Simulation summary

ScTiIr, slab cut parallel to the (001) plane, about 8 Å thick (on the ordered crystal's own axes), with La for the outermost Sc by PBEsol => mean distance to the closest neighbouring atom 2.550 Å, thickness between the outermost atoms 7.323 Å, distance from a substituted site to the nearest host atom in the film 2.917 Å
ordered Sn0.6Ge0.4S0.4Se1.6 (P-3m1), Bi at the S position, 1 in 6 by vdW-DF-cx => electronic density of states near the Fermi level (within about 0.4 eV) 0.423 states/eV per atom
ordered ZnSn0.5Si0.25Ge0.25N2 (Pm) by mBJ => median optical excitation energy 8.369 eV
(110) Ti3NbFe2 surface (P4/mmm), 10.4 Å film by HSE06 (remark: doubtful: it includes the strain energy of another functional's geometry) => specific surface energy 2.67 J m⁻²